Calculated properties

indium aluminum nitride (InAlN2) (P3m1), neutral N vacancy (next to 3 Al and 1 In), 36-site supercell, all Δμ = 0 relative to the elemental phases by DFT-PBEsol => E_form 3.90 eV
Cs2SnCl6 (cesium hexachlorostannate) (Fm-3m), neutral H in an interstitial position, 36-site supercell, all Δμ = 0 relative to the elemental phases by DFT-PBEsol (remark: doubtful: it includes the strain energy of another functional's geometry) => E_form 0.86 eV
Re3Se4Cl (P-1), isolated sheet, layer count 2 by HSE06@PBE => calculated lowest direct band-gap energy E_dir 2.024 eV
hexagonal cadmium sulfide(11-20) surface, 8.4 Å thick by revPBE => calculated bandgap energy 1.96 eV; vs experimental value: bulk CdS (hexagonal, P63mc): band gap 2.42 eV